Computed values

With DFT (PBEsol), we obtain for Li9SbAs2 in Immm (remark: doubtful) a mean electronic relative permittivity of 9.134 and a long-wavelength refractive index (mean over directions) of 3.022.

With r2SCAN meta-GGA, we obtain for the (010) surface of ZrWMoN2 in Cc (7.8 Å film) a computed band gap of 0.0 eV.

With DFT (PBEsol), we obtain for FeCoPd2Mn2Ni2 in P2/m (remark: doubtful) a net moment of 0.4 μB per atom.

With HSE06 hybrid DFT, we obtain for Fe substituting for Ni in PdNiZn5 in P4/mmm (1 in 4) (remark: doubtful) a net spin moment of the cell of 2.843 μB.